NpI2Br2 (P2/m) by r²SCAN+rVV10 → hole mass along the b-axis 0.68 m_e, hole effective mass along a direction 14° from [10−1] 3.6 m_e, hole effective mass along a direction 16° from [101] 20 m_e
Ba2CaGaTe5 (Cmc21) by r²SCAN+rVV10 → hole mass along the b-axis 0.93 m_e, m*_h,a 1.9 m_e, hole effective mass along the c axis 2.2 m_e